DFT results

formula  system  method  remark  quadrupole coupling C_Q of ⁶⁷Zn [MHz]  field-gradient asymmetry η
amorphous InGaZnO4  Zn atom (bonded to 4 O at 1.94 to 1.99 Å), defect-free, quenched sample 7  r²SCAN  such values missed their lab check; a learned potential made the glass  17.4  0.64